K₃AgBr₄ (space group Pm3̄m, No. 221) / r²SCAN (remark: doubtful) / harmonic mean of the directional hole effective masses: 0.881 m_e
Rh₃Pt (space group Pm3̄m, No. 221) / PBEsol / incompressibility: 296 GPa